LaAcO2S in P3m1 / r2SCAN+rVV10 / average volume per atom: 20.8 A^3/atom
Co2NiGe3 in P212121 / DFT (r2SCAN) / shear modulus of elasticity: 72 GPa / tensile modulus: 187 GPa